Simulation summary

HSE gives Sc4Te3Se3 in C2 a mixing enthalpy with respect to R-3c Sc2Te3 and R-3c Sc2Se3 of 36.80 meV/atom.